Computed values

At the PET-MAD-S 1.6 (machine-learned potential) level, In3As2Sb in Pmn21 shows an isotropic shear modulus μ (Hill approximation) of 22.87 GPa, an aggregate Young's modulus Y (VRH) of 59.58 GPa, an isotropic Poisson ratio (VRH) of 0.303, a Vickers hardness H_V from an empirical formula of 3.453 GPa, a longitudinal wave velocity of the polycrystalline aggregate of 3.800 km/s and an isotropic aggregate V_S of 2.021 km/s.
At the HSE06+D3(BJ) level, HgVBr4 in C2/m (remark: not the ground state) shows an isotropic shear modulus μ (Hill approximation) of 10.85 GPa, an aggregate Young's modulus Y (VRH) of 28.60 GPa, a largest local spin magnetic moment μ_spin of 2.691 μB and an isotropic Poisson ratio (VRH) of 0.318.